DFT results

When PdRuSc2 (P4/mmm, #123) is calculated with MACE-MPA-0 (machine-learned potential), the Voigt–Reuss–Hill shear modulus is 55.55 GPa, the Young's modulus (Voigt–Reuss–Hill average) is 145.6 GPa, the C11 is 226.0 GPa, the C12 is 76.46 GPa, the C13 is 86.46 GPa and the C33 is 200.9 GPa.
When Al2CdO4 (P-42m, #111) is calculated with B3LYP, the C33 is 181.2 GPa, the C44 is 40.30 GPa and the ν_H is 0.319.
We ran sX-LDA on MgRbAsCl6 (P312, #149) and found that its V/N is 28 Å3/atom.
When PdNi5Ti2 (C222, #21) is calculated with DFT-PBEsol (remark: doubtful: it relaxed to a cell whose proportions differ from the given one's by over 8%), the bulk modulus B_0 is 210 GPa.